DFT results

CrAmTeO6 (space group No. 163) / r2SCAN+U / mean electron effective mass 20.00 electron masses
Ce2TaNbN6 (space group No. 14) / DFT (r2SCAN) / mean electron effective mass 0.51 electron masses